First-principles data

formula  space group  theory  result  observed
K2Hg(SeO3)2  R-3m  HSE06  theoretical direct band gap 3.80 eV  -
cubic Mg2SiS4  Fd-3m, no. 227  HSE06  theoretical direct band gap 2.24 eV  -
hexagonal Y2O2S  -  HSE06  theoretical direct band gap 4.37 eV; theoretical density 4.92 g/cm^3  density = 4.9 g/cm³ (hexagonal)
cubic Au3NbSe4  P-43m, no. 215  HSE06  theoretical direct band gap 1.82 eV  -
rhombohedral KAgSc2S4  R3m, no. 160  r²SCAN  theoretical direct band gap 1.99 eV  -
trigonal YCuSe2  P3m1, no. 156  HSE06  theoretical direct band gap 2.49 eV  -
tetragonal LiCu4Cl5  I-4, no. 82  HSE06  theoretical direct band gap 2.96 eV  -
monoclinic K3GaO3  C2/m, no. 12  HSE06  theoretical direct band gap 4.33 eV  -
wolframite InTaO4  -  r2SCAN+rVV10  theoretical direct band gap 4.47 eV  -
tetragonal CaPdF4  I4/mcm, no. 140  HSE06  theoretical direct band gap 3.43 eV  -
tetragonal Rb2SnI2Cl2  I4/mmm, no. 139  HSE06  theoretical direct band gap 1.90 eV  -
SrEuF4  P4/mmm  r²SCAN  theoretical direct band gap 0.31 eV  -
monoclinic Ca3(CN2)S2  C2/m, no. 12  r²SCAN  theoretical direct band gap 3.21 eV  -
trigonal CdThTeO6  P312, no. 149  HSE06  theoretical direct band gap 4.56 eV  -
HfCl2  R-3m  HSE06+D3  theoretical direct band gap 2.23 eV; theoretical density 6.70 g/cm^3  -
Zr2N2S  P-3m1  HSE06  theoretical direct band gap 2.62 eV  -
WSeBr  F-43m  HSE06  theoretical direct band gap 1.83 eV  -
rhombohedral In6TeO12  R-3, no. 148  HSE06  theoretical direct band gap 2.87 eV  -
orthorhombic ZnAs2  C2221, no. 20  r2SCAN+rVV10  theoretical direct band gap 1.57 eV  ZnAs2 (P21/c): band gap = 0.9 eV (298 K)
NaHS  P21/m  HSE06  theoretical direct band gap 4.49 eV  -
tetragonal BaCa2Te3  I4/mmm, no. 139  HSE06  theoretical direct band gap 2.32 eV  -
cubic AgIn5S8  F-43m, no. 216  HSE06  theoretical direct band gap 1.06 eV  -
Ca3Mg2Sb2Te2  R-3m  HSE06  theoretical direct band gap 2.51 eV  -
tetragonal Ca4Bi2Te  I-42d, no. 122  HSE06  theoretical direct band gap 1.74 eV  -